DFT results

Pt2Si (I4/mmm), stoichiometric crystal / r²SCAN + transition-state theory with r²SCAN vibrations (remark: this method missed its lab check on diffusion in compounds; a lower path may exist) / diffusion activation energy Q of Si in the c direction at 300 °C (net atomic transport, not tracer): 3.71 eV / log10 of the mass-transport (non-tracer) diffusion coefficient of Si along the c axis in cm²/s at 100 °C: -50.8 / log10 of the mass-transport (non-tracer) diffusion coefficient of Si along the c axis in cm²/s at 300 °C: -33.3 / log10 of the mass-transport (non-tracer) diffusion coefficient of Si along the c axis in cm²/s at 400 °C: -28.4 / Arrhenius pre-exponential term for net Si transport diffusivity along [001], not tracer diffusivity: 0.2 cm²/s / activation volume ΔV* of the net-transport diffusion coefficient of Si along c (not the tracer coefficient): 0.84 atomic volumes
wurtzite AlN alloyed with Mg and Ta at 25% and 12.5% of the cation sites, respectively, film orientation (0001), -1% biaxial strain, Al₃₀Mg₁₂Ta₆N₄₈ simulation cell, one quasi-random structure / DFT (LDA) (remark: not checked against measurements) / ε_11^S (static, ⊥ c): 9.18 / c-axis static dielectric constant, strain-clamped: 11.52
gas-phase reaction SnH3(NMe2) → SnH4 + MeN=CH2 / transition-state theory on PBE0-D3(BJ) (remark: not checked against measurements) / log10[k∞(200 °C)/s⁻¹]: -15.2 / log10[k∞(300 °C)/s⁻¹]: -10.2 / log10[k∞(400 °C)/s⁻¹]: -6.7
Mo(CH2CHCH2)Cp adsorbed on Mo(321) / rev-vdW-DF2 (remark: this method missed its lab check) / ΔE_f (vs. Mo(s), CH₄(g), H₂(g)): 4.90 eV
molecule of O₂ occupying an interstice in an amorphous oxide of In and Ga in the atomic ratio 1:1, charge -1, as a superoxide ion, with O bonded to In at 2.34 Å, and O bonded to Ga at 2.09 Å / DFT-r2SCAN (remark: a learned potential made the glass) / internuclear separation of the bonded O–O pair: 1.315 angstrom / highest harmonic wavenumber of the defect with the host atoms frozen: 1200 1/cm / mean Bader charge on those oxygen atoms: -0.39 e
[Cd(NH₂OH)(H₂O)₅]²⁺ dissolved in water, octahedral, singlet, ligand bound by 1 amine N, protonated at O on N; ligand, in any protonation state: hydroxylamine / ωB97M-V/SMD//B3LYP-D4 with no outer waters / IAO net charge q(Cd): 1.58 e / intrinsic atomic orbital (IAO) charge of the NH₂OH ligand: 0.13 e / mean IAO charge of the aqua ligands: 0.06 e / intrinsic atomic orbital (IAO) charge of the most positive hydrogen: 0.433 e
h-BN (P63/mmc), Ba on B's site, in the growth that favours it most, with chemical potentials relative to the elements of -1.22 eV for Ba and -1.77 eV for B / r²SCAN+rVV10 with HSE06 band edges (remark: not converged with the cell's size; not checked against measurements) / ΔE_f(q = -1) with the Fermi energy at the VBM: 8.64 eV / ΔE_f(q = -2) with the Fermi energy at the VBM: 14.85 eV / E_form (E_F at midgap): 5.88 eV
amorphous In-Ga-Zn-O (In:Ga:Zn = 3:2:1), In atom (neighbours O at 2.16, 2.24, 2.24, 2.24, 2.26 and 2.40 Å; H at 1.86 Å; nearest metal In at 3.06 Å; 1.86 Å from the defect) at interstitial H (charge -1; as H on metal; nearest metals In at 1.9 Å, In at 1.9 Å, Zn at 2.7 Å, In at 3.2 Å and In at 3.3 Å) / LAK on r²SCAN geometries (remark: such values missed their lab check, which had only other elements; a learned potential made the glass; usually not the lowest form at this charge) / indium-115 quadrupolar coupling C_Q: -179 MHz / electric field gradient asymmetry parameter: 0.43
cleavage of the V–O bond by HCl in water for the VO(OH)₂-OVO(OH)₂ cluster model of V₂O₅, reactants plus 3 explicit H2O, preformed etchant complex conc. 1 M, incoming group attaches to the metal first / PBE0-D3(BJ)/SMD//B3LYP-D4 (remark: this method missed its lab check; includes the metal's uptake of water; the metal may hold too few waters; forms with a further bridge, which can be much lower, were left out) / reactant-complex free energy at 25 °C, referenced to the free reactants: 8.0 kJ mol⁻¹ / free energy of TS1 (V–Cl formation with H transfer) relative to the isolated reactants at 25 °C: 54.7 kJ mol⁻¹ / G(intermediate) − G(separated reactants) at 25 °C (bond intact, new non-aqua ligand on the metal): 26.1 kJ mol⁻¹ / G(TS2) − G(separated reactants) for the V–O bond-breaking step at 25 °C: 49.1 kJ mol⁻¹ / ΔG_PC relative to isolated reactants (T = 25 °C): 17.1 kJ mol⁻¹
InGaZnO₄ (P2/m, no. 10), Re_Ga center, Ga and Zn ordered in rows, charge +3, spin 1/2, about Cs symmetry, nucleus: In with 6 O at 2.14 to 2.38 Å, 3.74 Å from the atom with the most spin / DFT-HSE06 (remark: the isotropic part lacks core polarization) / ¹¹⁵In isotropic hyperfine constant: 19.9 MHz / anisotropic ¹¹⁵In hyperfine interaction constant b (A∥ = a + 2b): 4.00 MHz
substitutional C at the O site in an amorphous HfO₂ stack between TiN(001) electrodes with 5.2 extra O/nm², distance to the outermost electrode plane 8.1 Å, interface 1, in am-HfO₂, coordination 4 Hf, sheet density 8.6×10¹³ cm⁻² / DFT-HSE06 (remark: one site in one model; the defect moves or rebonds away from this site; includes another atom's leaving its site; includes a wider rearrangement of the stack; not checked against measurements) / E_form at the electrode E_F vs. graphite and molecular O₂: 7.63 eV
P21/c ZrO₂ co-doped with 12.5% Gd and 6.25% Si on the cation sublattice, charge-compensated by vacancies on 3.12% of O sites, fully relaxed, single Zr₂₆Gd₄Si₂O₆₂ SQS / r²SCAN+rVV10 / average Bader charge of Gd: 2.21 e / average Bader charge of Zr: 2.67 e / average Bader charge of Si: 3.30 e / average Bader charge of O: -1.37 e